When an atomically thin sheet of In₅GaTe₆ is calculated with PBEsol (remark: doubtful: the cell and its end members may not have kept one structure), the enthalpy of mixing from the two-dimensional end members GaTe and InTe of the same structure type is 4.288 meV/atom.